{"compound": "the gas-phase reaction GeMe3(NHEt) → GeMe3(NH2) + C2H4", "method": "transition-state theory on PBE0-D3(BJ)", "remark": "not checked against measurements", "log10 k∞ (s⁻¹) at 200 °C": -15.8, "log10 k∞ (s⁻¹) at 300 °C": -10.8, "log10 k∞ (s⁻¹) at 400 °C": -7.2}
{"compound": "AlRu", "space_group": "Pm-3m, cubic", "system": "constant hydrostatic P = −2 GPa, tension ∥ [100], other σij relaxed, σ and ε referenced to the state under P alone", "method": "r2SCAN", "deformation enthalpy at 15% elongation [meV atom⁻¹]": 166.3, "deformation enthalpy at 16.4% elongation [meV atom⁻¹]": 194.3, "deformation enthalpy at 17.5% elongation [meV atom⁻¹]": 214.9, "deformation enthalpy at 18.1% elongation [meV atom⁻¹]": 226.5, "deformation enthalpy at 18.8% elongation [meV atom⁻¹]": 237.9, "deformation enthalpy at 20% elongation [meV atom⁻¹]": 259.2}
{"compound": "the gas-phase reaction [GaF]2 → 2 GaF", "method": "a collision-limit estimate on CCSD(T)//PBE0-D3(BJ)", "remark": "not checked against measurements", "maximum possible log10 k∞ at 200 °C, k∞ in s⁻¹": 7.0, "maximum possible log10 k∞ at 300 °C, k∞ in s⁻¹": 8.6, "maximum possible log10 k∞ at 400 °C, k∞ in s⁻¹": 9.7}
{"compound": "Cl_Ti defect at a depth of 4.6 Å in Si/Ti-terminated C54-TiSi2(131)", "system": "chlorine atom shifts off its nominal site on relaxing, crystal axes a < b < c", "method": "RPBE on rescaled rev-vdW-DF2 geometries", "remark": "the same calculation in rev-vdW-DF2 missed its lab check on pure metals; a host atom moved far off its site; metastable, as a structure with a displaced host atom lies lower", "E_sub (Cl from HCl(g) − ½H2(g), Ti to Ti(s)) [eV]": 5.54}
{"compound": "gas-phase abstraction Cu(iPr-amd) + CH3 → Cu(CH3CH(CH3)NC(CH3)NC(CH3)CH3) + CH4", "system": "iPr-amd: N,N'-diisopropylacetamidinate", "method": "r2SCAN-D4//ωB97X-D3(BJ)", "remark": "the same calculation in ωB97M-V missed its lab check on transition metals' reaction enthalpies", "reaction enthalpy ΔHr (298 K) [kJ mol⁻¹]": -128.3}
{"compound": "IrCl2⁺ + Cl dissociation pathway of isolated IrCl3⁺", "method": "ωB97M-V//ωB97X-D3(BJ)", "remark": "not checked against measurements; a ground state's spin is unsure", "D(0 K) [eV]": 2.83}
{"compound": "α-cristobalite SiO2(101) with 4.9 single Si-OH groups per nm²", "system": "reaction O-AlMe2* → O-Al(CH2)* + CH4 (hydrogen transfer between ligands; following O-H* + AlMe3 → O-AlMe2* + CH4; the grafted Al is bonded to one O and one OH of the surface), surface cell area 1.63 nm²", "method": "RPBE//r2SCAN+rVV10", "remark": "not checked against measurements; other bonds change too", "E_rxn to fully separated products [eV]": -1.09, "E_rxn, adsorbed final state, no desorption [eV]": -0.97, "desorption energy of the gas-phase product [eV]": -0.12}
{"compound": "Σ3 (771)/(113)[1-10] asymmetric tilt grain boundary in fcc Au", "method": "PBEsol", "remark": "the same calculation in r2SCAN missed its lab check; sensitive to the k-points", "GBE (grain boundary energy) [J m⁻²]": 0.241}
{"compound": "normal In-O bond near the amorphous SiO2/amorphous InGaZnO4 interface (model 2)", "system": "0.4 Å into the amorphous SiO2 from interface 1, total charge 0, reaction: among the atoms of In-O + H2, a step that breaks H-H and forms In-H and O-H", "method": "r2SCAN+rVV10", "remark": "one path at one site in one model; a more direct path may be much lower; not checked against measurements", "apparent reaction barrier measured from the isolated neutral site and gaseous H2 [eV]": 1.58}
{"compound": "gas-phase dissociation GaMe2(GeH3)⁻ → GaMe2 + GeH3⁻", "method": "ωB97M-V//ωB97X-D3(BJ)", "remark": "not checked against measurements", "D(0 K) [eV]": 1.63}
{"compound": "intact O2 molecule in the interstitial space of amorphous In–Ga–Zn oxide (In/Ga/Zn = 1/2/1)", "system": "adjacent to a void, where the charge 0 state is a triplet O2 molecule with one O bound to Zn (2.46 Å) and one bound to no metal", "method": "HISS", "remark": "a learned potential made the glass; not checked against measurements, and a related check on crystals missed; one site in one model", "defect correlation energy U_eff [eV]": -0.06}
{"compound": "ZnS", "space_group": "P6_3mc, hexagonal", "system": "(10-10) IDB*, rigidly shifted along the boundary plane from the ideal structure, periodicity 30 Å", "method": "TASK on r2SCAN geometries", "remark": "not checked against measurements", "calculated reference band gap, defect-free bulk [eV]": 4.000}
{"compound": "the gas-phase dissociation MoOClBr⁺ → MoOCl⁺ + Br", "method": "ωB97M-V//ωB97X-D3(BJ)", "remark": "not checked against measurements", "D(0 K) [eV]": 2.74}
{"compound": "an extra F atom in amorphous Ta36Si14N50", "system": "in one cell, at the most stable site, with nearby atoms Ta 2.05, Ta 2.19, N 2.42 Å away, without zero-point energy", "method": "RPBE on rescaled r2SCAN geometries", "remark": "not checked against measurements; a learned potential made the glass", "absorption energy per atom at the most stable site relative to F2 gas [eV]": -3.34}
{"compound": "SiMe3Cl adsorbed on hydroxylated anatase TiO2(001), with 4.7 terminal OH per nm²", "system": "molecular adsorbate, areal density 0.78 nm⁻²", "method": "r2SCAN+rVV10", "remark": "the real surface's reconstruction is left out", "slab deformation energy [eV]": 0.02, "adsorbate contribution to the deformation energy [eV]": 0.03, "interaction energy of the strained adsorbate and surface in the distortion/interaction analysis [eV]": -0.64, "change in nonlocal dispersion energy on adsorption [eV]": -0.31}
{"compound": "gaseous MoH2", "system": "name: molybdenum dihydride", "method": "ωB97M-V//ωB97X-D3(BJ)", "energy of the optimised, rearranged cation relative to the vertically ionised molecule [eV]": -1.29}
{"compound": "free-standing (110) slab of tetragonal (P42/nmc) Hf0.5Zr0.5O2 with 6 cation layers", "system": "planes indexed in a 3.6 × 3.6 × 5.2 Å lattice, alternating hafnium and zirconium planes, oxygen adatoms bound as peroxide at 1 per 26 Å² on each face", "method": "r2SCAN on r2SCAN+rVV10 geometries", "remark": "not checked against measurements; it may have no barrier to the lower form; only metastable", "surface formation energy (mean of both faces, relative to the crystal and free O2 at 0 K) [J m⁻²]": 1.8, "relative energy ΔE taking the bulk m-phase (P21/c) and isolated O2 at 0 K as zero [meV per cation]": 615.8, "surface peroxide formation energy E_f per extra O atom (bare slab reference, O2 reservoir, negative if favorable) [eV]": -0.133, "vacuum-level difference ΔE_vac between the two sides (absolute value) [eV]": 0.08}
{"compound": "Br loss from TaNBr4* to give TaNBr3* and Br* on the N-terminated (10-11) facet of epsilon-TaN", "method": "harmonic transition-state theory on RPBE//rev-vdW-DF2", "base-10 logarithm of the forward reaction rate constant in s⁻¹ at 200 °C": 10.3, "base-10 logarithm of the forward reaction rate constant in s⁻¹ at 300 °C": 10.6, "base-10 logarithm of the forward reaction rate constant in s⁻¹ at 400 °C": 10.9, "log10 kb (s⁻¹ per site, unit coverages) at 300 °C": -2.2}
{"compound": "S at the Σ11 (113) symmetric tilt boundary about [1-10] in fcc Ir", "system": "taking the place of iridium atoms, 1.17 solute atoms per square nanometre", "method": "r2SCAN", "d_min(S-Ir) [Å]": 2.31, "Bader charge qB of the S impurity [e]": -0.24, "GB expansion along the plane normal, referenced to the clean GB [Å]": 0.00}
{"compound": "gaseous LaHCl2", "system": "name: dichlorohydridolanthanum", "method": "ωB97X-D3(BJ)", "Hirshfeld atomic charge of La [e]": 0.93, "Hirshfeld atomic charge of H [e]": -0.27, "Hirshfeld charge q(Cl) per atom [e]": -0.33}
{"compound": "an extra Ru atom in hydrogenated amorphous silicon carbonitride (SiCN:H) with 21% H", "system": "charge +1, mean over cells' lowest sites", "method": "r2SCAN", "remark": "this method missed its lab check; the glass is a bond-switching model; the guest binds to a flaw of the glass in some cells", "dNN of Ru [Å]": 1.77}
{"compound": "an isolated pair of neutral Ni and Nb atoms", "system": "lowest electronic state found, spin-unrestricted", "method": "scalar-relativistic r2SCAN", "mean-square total spin ⟨S²⟩ at a distance of 1.2 Å": 3.82, "mean-square total spin ⟨S²⟩ at a distance of 1.3 Å": 3.81, "mean-square total spin ⟨S²⟩ at a distance of 1.4 Å": 3.80, "mean-square total spin ⟨S²⟩ at a distance of 1.5 Å": 3.81, "mean-square total spin ⟨S²⟩ at a distance of 1.6 Å": 3.76, "mean-square total spin ⟨S²⟩ at a distance of 1.8 Å": 3.79}
{"compound": "Mo monomer on Ru(0001) with a quarter of the first-layer atoms replaced by Zr", "method": "transition-state theory on PBEsol with r2SCAN+rVV10's prefactor", "remark": "not checked against measurements; the added element's arrangement is assumed", "jump rate per path along the easiest diffusion direction at 25 °C [s⁻¹]": 1.1e-23, "jump rate per path along the easiest diffusion direction at 100 °C [s⁻¹]": 1.6e-16, "jump rate per path along the easiest diffusion direction at 250 °C [s⁻¹]": 2.4e-08, "jump rate per path along the easiest diffusion direction at 400 °C [s⁻¹]": 0.00079}
{"compound": "benzotriazole adsorbed on β-Si3N4(0001) with 6.0 F and 6.0 NH per nm²", "system": "molecular adsorbate, areal density 0.67 nm⁻²", "method": "HSE06-D3//r2SCAN+rVV10", "remark": "not checked against measurements", "adsorption energy (negative if bound) [eV]": -0.72}